r²SCAN-D4/SMD//B3LYP-D4 run on the aqueous cleavage of the Ge-N bond of GeF3-NH2 (a cluster model of the oxidised surface of a nitride of Ge) by HF2⁻, 3 further explicit waters, etchant at 1 mol/L, associative path (remark: this method missed its lab check; no saddle was found, so a constrained structure stands in for it) finished: ΔG of TS1 for Ge-O bond formation at 25 °C with respect to the separate reactants = 26.2 kJ/mol
ωB97M-V//ωB97X-D3(BJ) run on gas-phase dissociative ionization e⁻ + Se(NH2)(NHtBu) → Se(NHtBu)⁺ + NH2 + 2 e⁻ (remark: not checked against measurements) finished: thermochemical onset at 0 K = 9.99 eV
harmonic transition-state theory on rev-vdW-DF2 run on the reaction CH3* → CH2* + H* on Si-terminated Mo3Si(110) precovered with 7.4 CH3 per nm², 1.35 nm² cell (remark: this method missed its lab check on clean surfaces' barriers; the layer rearranges into a lower form than its reference; the layer has a lower arrangement that the search missed; the barrier may be too high, as the path starts above the reactants' lowest state) finished: log10 of the reverse rate constant in s⁻¹ at 300 °C, per site at unit coverages = 6.9
ωB97M-V/SMD//B3LYP-D4 run on Si–O bond rupture on acid hydrolysis of Si(OH)3-OH with H3O⁺ in aqueous medium, no added explicit waters, c(etchant) = 1 mol dm⁻³, via an associative pathway (remark: this method missed its lab check; with so few waters the separated reactants lie too high, so the etchant seems too reactive) finished: Gibbs free energy of the reactant complex relative to the separated reactants at 25 °C = -1.1 kJ/mol, ΔG of TS1 for Si-O bond formation at 25 °C with respect to the separate reactants = 45.1 kJ/mol, ΔG(INT) vs. separated reactants (adduct, 25 °C) = 24.8 kJ/mol, Gibbs free energy of TS2 (Si–O bond cleavage) relative to the separated reactants at 25 °C = 44.4 kJ/mol, ΔG of the product complex vs. separated reactants (25 °C) = -0.5 kJ/mol
HISS run on oxygen vacancy in amorphous In–Ga–Zn–O (In:Ga:Zn = 4:1:1), realization no. 3 of the 174-atom cell (remark: a learned potential made the glass; not checked against measurements) finished: thermodynamic (+2/0) level measured downwards from the conduction band minimum, with the site optimized separately for each charge state = -0.18 eV
r²SCAN run on polar orthorhombic (Pca21) Hf0.5Zr0.5O2 with S on 1.56% of the anion sites, stress-free, one quasi-random Hf16Zr16O63S cell, single domain, axis 1 the long one and 3 along the polarization as counted from fluorite (remark: not checked against measurements) finished: elastic stiffness constant C44 = 88 GPa, elastic stiffness constant C55 = 87 GPa, elastic stiffness constant C66 = 125 GPa
r²SCAN run on bixbyite Y2O3, Zn atom occupying an Y lattice site (ZnY), Y site with 6 O ligands, mean bond length 2.28 Å, net spin moment 0 μB when the charge is -1 and 1 μB when it is -2 (remark: it has rearranged away from the named sites; one charge is never the lowest (negative U); one vibration describes it poorly; one charge would lose its carrier to a band; the host also self-traps holes; from an extrapolated curve; such barriers missed their lab check, and real ones can be far lower) finished: Marcus activation energy for hole capture by the defect in charge state -2 = 1.31 eV
r²SCAN+rVV10 run on α-cristobalite SiO2(101) with a single-silanol density of 4.9 nm⁻², band of the symmetric Ru-C stretch of CH bonded to two C and Ru (one mode per cell) at the reacting site before the step O-Ru(C5H5)* + H2O → O-Ru(OH)* + CpH (earlier: RuCp2 binds at O-H and loses Cp as CpH), cell covering 1.6 square nanometres finished: ⟨d⟩ of the stretching bonds = 2.116 Å, longitudinal interatomic force constant (Cartesian IFC) of the bond = 8.6 eV/Å²
ωB97M-V//ωB97X-D3(BJ) run on gas-phase dissociative ionization e⁻ + Fe(CO)4(NMe3) → Fe(CO)3(NMe3) + CO⁺ + 2 e⁻ (remark: not checked against measurements; the double hybrid and the other functionals disagree) finished: thermochemical onset at 0 K = 15.17 eV
RPBE//rev-vdW-DF2 run on elementary reaction SiH3N(CH3)2* → SiH2N(CH3)2* + H* on Si-terminated WSi2(112) (tetragonal phase) at a preadsorbed Si coverage of 14.5 nm⁻², 1.24 nm² of surface per periodic cell (remark: the search may have missed a lower arrangement of the layer; it binds differently on the clean surface) finished: TS energy shift, covered minus clean surface, gas-referenced = 0.53 eV
HSE06 run on A-La2O3, Fe atom occupying a La lattice site (FeLa), total spin moment of 5 μB in the 0 charge state and 4 μB in the -1 charge state (remark: one vibration describes it poorly; such values missed their lab check) finished: dimensionless Huang–Rhys coupling constant S for the defect relaxing in charge state 0 from its charge -1 geometry = 34, accepting-mode phonon energy ħΩ for charge state 0, along the 0/-1 configuration coordinate = 52 meV, dimensionless Huang–Rhys coupling constant S for the defect relaxing in charge state -1 from its charge 0 geometry = 48, accepting-mode phonon energy ħΩ for charge state -1, along the 0/-1 configuration coordinate = 23 meV
r²SCAN-D4/SMD//B3LYP-D4 run on wet-etch step in which aqueous F⁻ breaks the Si-O bond of the SiO2 cluster model Si(OSiH3)(OH)2-OSiH3, etchant 1 mol dm⁻³, 1 additional explicit solvent water, associative mechanism (remark: this method missed its lab check; with so few waters the barrier may be far off) finished: maximum Gibbs energy rise from the reactants or any minimum to a later transition state at 25 °C = 46.4 kJ/mol, log10 k (Eyring, per bond, k in s⁻¹, 25 °C, 1 M etchant) = 4.7
LDA run on layered hexagonal (held flat) Al0.67Sc0.33N with Ca on 8.33% of the cation sites and Si on 8.33% of the cation sites, stress-free, one quasi-random Al24Sc16Si4Ca4N48 cell (remark: not checked against measurements) finished: energy referenced to the wurtzite polymorph = 67.7 meV per formula unit
DD-r²SCAN run on monoclinic ZrO2 (P21/c), Pd on Zr's site, net spin 1 μB at charge +1 and 0 μB at charge 0 (remark: the same atoms are lower as another defect; such values missed their lab check) finished: vertical transition energy for radiative electron capture, initial charge state +1 = 3.87 eV, vertical defect-to-conduction-band transition energy, initial charge 0 = 6.00 eV
r²SCAN run on Ti2AlN (P63/mmc), Mn migration by the interstitial mechanism finished: QB(Mn, TS) from Bader charge analysis = -2.13 e, magnetic moment of Mn at the transition state = 3.11 μ_B, saddle-point relaxation volume = 12.2 Å3, closest Mn-Al contact in the saddle-point configuration = 2.26 Å, closest Mn-Ti contact in the saddle-point configuration = 2.69 Å
LAK ΔSCF on r²SCAN geometries run on amorphous In-Ga-Zn oxide (In:Ga:Zn = 3:2:1), O atom (neighbours Ga at 2.08 Å (which has 4 O), In at 2.09 Å (5 O), In at 2.14 Å (5 O), In at 2.50 Å (6 O); 2.47 Å from the defect) at an O vacancy (charge +2; the missing O was bonded to 1 In, 1 Ga and 1 Zn; nearest metals Ga at 2.2 Å, In at 2.5 Å, Zn at 2.6 Å, In at 3.1 Å and Ga at 3.5 Å) (remark: not checked against measurements; a learned potential made the glass; without the cell's charged background, about 0.2 eV higher per unit of positive charge) finished: ΔEB(O 1s) with respect to the pristine-film O average = 0.73 eV